At the r2SCAN level, W2MoTaS8 (#187) (remark: doubtful: it includes the strain energy of another functional's geometry) shows a formation enthalpy of -1.0 eV per atom.
At the PET-OMat-S (machine-learned potential) level, ordered Pt2Ge0.5Si0.5 (#187) shows an atomic volume of 16 Å^3/atom.
At the rev-vdW-DF2 level, B2NP (#187) shows a C44 of 8.95 GPa and a Poisson's ratio (Voigt–Reuss–Hill average) of 0.293.
According to r2SCAN, Mg4ZnO5 (I4/m) (remark: doubtful) has a hole conductivity effective mass (directional harmonic mean) of 2.377 m₀.